| crystal | symmetry | system | method | resistivity at 300 K [μΩ cm] | observed |
|---|---|---|---|---|---|
| rock-salt ZrN | Fm-3m | at 7.5 GPa | DFT (PBEsol) | 10.1 | ZrN (Fm-3m) at ambient pressure: resistivity = 14 μΩ cm (ceramic, 293 K, sintered body) |
| HfTaCN | P3m1 | - | DFT (PBEsol) | 23.0 | - |